AlYN2 (space group Ima2, no. 46) was studied in PET-OMAD-S (machine-learned potential), where its bulk modulus equals 138 GPa.
Within SevenNet-0 (machine-learned potential), ZnCsCl3 (space group R-3m, no. 166) (remark: without LO-TO splitting) is found to have a top optical phonon of 258 cm⁻¹.
Within LDA, BiTlO3 (space group Pm-3m, no. 221) is found to have a Poisson's ratio (Hill average) of 0.272, a longitudinal speed of sound in a polycrystal of 4.366 km/s, a transverse speed of sound in a polycrystal of 2.443 km/s and an elastic Debye temperature of 326.7 K.
TaZrSi4 (space group C2/m, no. 12) was studied in SevenNet-0 (machine-learned potential), where its bulk modulus equals 148 GPa.